r²SCAN, with faces that a learned potential relaxed and DFT didn't run on BaLa2ZnO5 in I4/mcm, face: (0 0 1) finished: energy of formation of a 5 nm nanocrystal based on surface slabs optimised with an ML potential instead of DFT = -2.925 eV atom⁻¹